First-principles data

melt-quenched amorphous InGaZnO4 (quench rate 3 K/ps), Zn atom (bonded to 4 O; 2.81 Å from the defect) at an O vacancy (charge +2; the missing O was bonded to 1 Ga and 2 Zn; nearest metals Zn at 2.2 Å, Ga at 2.7 Å, Zn at 2.8 Å, Zn at 3.0 Å and Ga at 3.5 Å)
functional: LAK on r2SCAN geometries
remark: such values missed their lab check; a learned potential made the glass; includes a lasting rearrangement of the glass
C_Q(⁶⁷Zn): -12.2 MHz